Task: estimate the MACE-MPA-0 (machine-learned potential) result for Hg₃S₂Se (space group Cm, No. 8) (remark: without LO-TO splitting).
Answer: maximum zone-center phonon frequency (no LO-TO splitting) 249 cm-1

Q: What does PET-MAD-S 1.6 (machine-learned potential) give for TaAs (space group P-6m2) (+3% biaxial strain in the (0001) plane)?
A: The volume per atom is 18.1 Å³ per atom.

Task: estimate the LDA result for YGe2TaO6 (space group Fm-3m).
Answer: volume per atom 13.7 Å³ per atom

Task: estimate the GGA-PBEsol result for In₃AlGa₂N₆ (space group P31m, No. 157) (+3% strain along the [0001] axis, no transverse cell relaxation).
Answer: conduction-band effective mass 0.06 m₀